crystal	symmetry	method	remark	magnetic moment per atom [μB per atom]	expt.
Sc4BS3	Cmmm, #65	r2SCAN meta-GGA	-	0.00	-
NaSCN	Pnma, #62	HSEsol	-	0.00	-
Cs2I3O8(IO3)	P6_3, #173	HSE06 hybrid DFT	-	0.00	-
Ba3TaO6	C2/m	r2SCAN meta-GGA	the magnetic order is undecided	0.10	-
Y2TeI2	R-3m, #166	r²SCAN+rVV10	-	0.00	-
trigonal V6C5	-	r2SCAN meta-GGA	-	0.00	-
La2Ag5Cd5	Pmmm, #47	r2SCAN meta-GGA	-	0.00	-
Ba3CaIr2O9	P-3m1	r2SCAN meta-GGA	the magnetic order is undecided	0.27	-
ordered Mg0.8Hg0.2S	R-3m, #166	r²SCAN+rVV10	-	0.00	-
BaNb8O14	Pbam, #55	r2SCAN meta-GGA	-	0.00	-
Ra2CoO3	Immm, #71	r²SCAN+rVV10	-	0.00	-
NiNb2O6	P4_2/mnm, #136	r2SCAN meta-GGA	-	0.00	-
Sr2CuIn3	Cm	r2SCAN meta-GGA	-	0.00	-
orthorhombic Ca2Si	Pnma, #62	r2SCAN meta-GGA	-	0.00	-
CeMg2Si2-type BaPd2As2	-	r²SCAN+rVV10	-	0.00	-
BaYCuS3	Cmcm	HSE06 hybrid DFT	-	0.00	-
Sc4P3S	Cmmm, #65	r2SCAN meta-GGA	-	0.00	-
ordered CdTe0.5S0.5	P3m1, #156	HSE06+D3	-	0.00	-
SrLa2O4	Cmce, #64	HSE06 hybrid DFT	-	0.00	-
Ti4O5	P4/n, #85	r2SCAN meta-GGA	-	0.00	-
Bi2Ge2Se5	P-3m1, #164	r²SCAN+D4	-	0.00	-
orthorhombic SiS2	-	r²SCAN+rVV10	-	0.00	-
SrLa5In6	Immm, #71	r2SCAN meta-GGA	-	0.00	-
DyCo12B6	R-3m, #166	r2SCAN meta-GGA	4f moments left out	0.50	saturation moment per atom = 0.1 μB (SrNi12B6 type, 77 K)
ordered CuGa0.5Al0.5Se2	I-4, #82	HSE06 hybrid DFT	-	0.00	-
Cs2PtTe2	Immm	r²SCAN+rVV10	-	0.00	-
monoclinic SF6	-	r²SCAN+rVV10	-	0.00	-
Zr7N8	P-1, #2	r2SCAN meta-GGA	-	0.00	-
Gd2Ru2O7	Fd-3m, #227	r2SCAN meta-GGA	the magnetic order is undecided	0.00	-
ordered BaSr1.5Ca0.5MgSi2O8	P3m1, #156	r2SCAN meta-GGA	-	0.00	-
Pb3SnTe4	P4/mmm, #123	r²SCANh	-	0.00	-
Li2SiO3	Cmc21	r2SCAN meta-GGA	-	0.00	-